According to band-to-band tunnelling in the simulated diode, from HSE06-matched PBE bands, a 0.5-micron AlGaAs₂ layer with 5E16/cm³ doping has a log10 tunnel current at BV of -16.6 A/cm².

According to r2SCAN+U ΔSCF, scaled to measurement, SrHCl in P4/nmm has an estimated E_abs (Eu²⁺, lowest 4f→5d) of 3.04 eV.